## adsorbed AlCl3 on TMS-capped α-cristobalite SiO2(101), 2.4 O-TMS/nm² and 2.4 OH/nm², non-dissociative adsorption, θ = 0.61 nm⁻²
RPBE-D3//r2SCAN+rVV10 results
remark: not checked against measurements; distant slab atoms move, so it may depend on the cell's size; one of several forms of this termination; counts from the monomer, though the vapour can be largely dimers
adsorption energy (negative if bound): -1.19 eV

## NH3 adsorbed on Si(100)-(2×1), with one H on each dimer atom, coverage 0.85 per nm², intact
RPBE-D3//r2SCAN+rVV10 results
remark: not checked against measurements
adsorption energy (negative if bound): -0.22 eV

## HI on fluorinated α-Al$_{2}$O$_{3}$(0001) with 15.3 bridging F/nm², 0.73 intact molecules per nm²
RPBE-D3//r2SCAN+rVV10 results
remark: not checked against measurements
adsorption energy (negative if bound): -0.18 eV